Computed values

YGaAl2N4 [P3m1] / GW (G0W0@PBE) / calculated smallest direct gap 3.105 eV
ordered NbS1.5Se0.5, 2D slab, +2.4% biaxial strain in its plane / MACE-MPA-0 (machine-learned potential) / energy relative to the unstrained cell 11.33 meV/atom / mean in-plane stress, positive in tension 2.327 N/m
Ga2PAs [P-4m2], -0.5% biaxial strain in the (100) plane / PW91 / hole mass (harmonic mean over directions) 0.118 m_e / energy relative to the unstrained cell 0.561 meV/atom / mean in-plane stress, positive in tension -0.798 GPa
ordered Hg0.25Zn0.75Te [Cm, monoclinic] / LDA (remark: doubtful: it includes the strain energy of another functional's geometry) / energy of formation -0.31 eV per atom
Fe [I4/mmm] / GGA-PBE (remark: doubtful) / lattice constant c 3.730 Å
ordered Cd0.5Zn0.5Te [P3m1, trigonal], -2.4% biaxial strain in the (0001) plane, other dimensions held / bond-order (force field) / energy relative to the unstrained cell 9.875 meV/atom / mean in-plane stress, positive in tension -2.363 GPa
BiSe3 [R3m] / GGA-PBEsol / density of states within about 0.2 eV of the Fermi level 0.693 states/eV per atom / mean Fermi velocity 6.262 10⁵ m/s
BaPbV2Se6 [P-6m2], at 2 GPa / GGA-PBE / net moment 0.16 μB per atom
TiO2(B), at 6 GPa / GGA-PBE / longest distance from O to its first shell of neighbours 2.131 Å / change in volume -3.095 %
Ni3Fe [R-3m], -3.6% uniaxial strain along [0001] / GGA-PBEsol / mean transverse strain 0.892 %
Pb2ZrTiO6 [P4mm] / r²SCAN / energy relative to the Pmm2 structure -9.08 meV/atom
ordered HgS0.8Te0.2 [I-4m2, tetragonal] / r²SCAN0 / calculated smallest direct gap 0.604 eV